DFT results

Compound	Symmetry	Case	Functional	MLIP migration energy for vacancy-mediated Li diffusion along the most favorable pathway [eV]
LiRhS₂	P-3m1	ion: Li, by: vacancy, directions: 1	a learned potential (on structures that it relaxed and DFT didn't)	0.53